Simulation summary

formula  symmetry  case  experiment  theory  remark  result
Li2Sr2Ge5O13  No. 2  -  -  r2SCAN  -  ε_elec from r2SCAN 2.88
La5Se7  No. 12  -  -  r2SCAN  -  width of the transparency window above the lowest plasmon 0.92 eV; width of the hyperbolic energy window 0.33 eV; C* 6; lightness L* 54; colour coordinate a* 0.00; b* -6
Hf5Si3N  No. 193  (10-11) surface  -  r2SCAN  -  E_vac − E_F 3.43 eV
Ti4Al2CN  No. 164  -  -  r2SCAN  -  formation energy per atom -1.04 eV/atom
Pb3Mg3(TeO6)(PO4)2  P321  -  -  r2SCANh, of the electrons alone, at long wavelengths  -  birefringence 0.043; refractive index 1.819
Ca3Rh4Ga4  No. 217  -  -  r2SCAN  -  modulus of elasticity in shear 37 GPa; elastic modulus 98 GPa
MgCdZn2Te4  No. 82  -  -  HSE06  -  formation energy per atom -0.71 eV/atom
PbAl4O8  No. 12  -  -  HSE06  -  lattice thermal conductivity along the most conductive direction at 300 K from the Boltzmann transport equation with HSE06 21.96 W/(m·K)
Mg2HgS3  No. 43  -  -  r2SCAN  -  κ_L along the highest-κ direction at 300 K (r2SCAN, BTE) 1.79 W/(m·K)
Rh3Te2  No. 63  (130) surface  -  r2SCAN+rVV10  -  surface energy per unit area 0.94 J/m^2
Tb2FeCo2  No. 71  -  -  r2SCAN  -  calculated density 9.08 g/cc; decomposition energy ΔE_d (compound minus competing phases) 42 meV atom⁻¹; density of states at the Fermi level 0.64 per eV per atom
Ti6MoCo5  No. 71  -  -  r2SCAN  -  maximum on-site magnetic moment 1.35 μB; μ_0M 0.22 T; spin polarization ratio at the Fermi energy (absolute value) 60 %; E(lowest non-FM order) − E(FM) 47 meV per magnetic atom
HoIn2  No. 65  -  -  r2SCAN  4f moments left out  magnetic moment per atom 0.00 μB per atom
Cu2Ga2Te3S  No. 5  -  -  r2SCAN+rVV10  -  modulus of elasticity in shear 30 GPa; elastic modulus 79 GPa
SrPdTeO6  No. 149  -  -  HSE06  -  magnetic moment per atom 0.00 μB per atom
LaGaGeH  No. 156  -  -  r2SCAN+rVV10  -  theoretical E_gap 0.00 eV
lead aluminate (PbAl2O4)  No. 40  -  -  HSE06  -  ε_∞ 3.31; lowest optical phonon frequency ω_opt(Γ) 48 1/cm; highest Γ-point phonon frequency including LO–TO splitting 953 1/cm
Cd5TeS4  No. 82  (210) surface  -  r2SCAN+rVV10  -  surface energy per unit area 0.52 J/m^2
K3SbS3  P213  temperature: 300  -  Boltzmann equation in PET-MAD, on a structure that the potential relaxed and DFT didn't  -  mean lattice thermal conductivity κ_L at 300 K (BTE, machine learning potential) 0.368 W/(m·K); lattice contribution to the thermal conductivity at 300 K, maximum over all directions (Boltzmann transport, machine-learnt potential) 0.37 W/(m·K); lowest principal lattice thermal conductivity (LTC) at 300 K from a phonon BTE calculation with a machine learning potential (MLP) 0.37 W/(m·K); max-to-min anisotropy ratio of the phonon thermal conductivity at 300 K from BTE calculations with a machine-learned force field 1.00; average lattice thermal conductivity without isotope scattering at 300 K from the Boltzmann transport equation with a machine-learned interatomic potential 0.37 W/(m·K); mean relative phonon linewidth at 300 K (BTE, machine-learning potential) 7.87 %
trimanganese tetroxide (Mn3O4)  No. 141  temperature: 300  thermal conductivity 7.23 W/(m K) (ceramic, 310.9 K, bulk density 4.21 g/cm3)  Boltzmann equation in PET-OMat, on a structure that the potential relaxed and DFT didn't  without scattering by spins  mean lattice thermal conductivity κ_L at 300 K (BTE, machine learning potential) 12.05 W/(m·K); lattice contribution to the thermal conductivity at 300 K, maximum over all directions (Boltzmann transport, machine-learnt potential) 14.29 W/(m·K); lowest principal lattice thermal conductivity (LTC) at 300 K from a phonon BTE calculation with a machine learning potential (MLP) 7.56 W/(m·K); max-to-min anisotropy ratio of the phonon thermal conductivity at 300 K from BTE calculations with a machine-learned force field 1.89; average lattice thermal conductivity without isotope scattering at 300 K from the Boltzmann transport equation with a machine-learned interatomic potential 12.06 W/(m·K); κ_lat (a axis, 300 K, MLIP-BTE) 14.29 W/(m·K)
Sc3Co2Si3  No. 63  -  -  r2SCAN  -  formation energy per atom -0.80 eV/atom
AgGaSnSe4  No. 82  start: r²SCAN  AgGaSnSe4 (tetragonal): band gap 1.7 eV  GW (G0W0@r2SCAN)  -  theoretical E_gap 2.01 eV
KPb4S5  No. 12  (31-2) surface  -  r2SCAN+rVV10  -  surface energy per unit area 0.33 J/m^2
cesium tin(IV) bromide (Cs2SnBr6)  No. 225  -  -  strained cells' levels (r2SCAN, without spin-orbit coupling)  -  deformation potential constant for holes 1.1 eV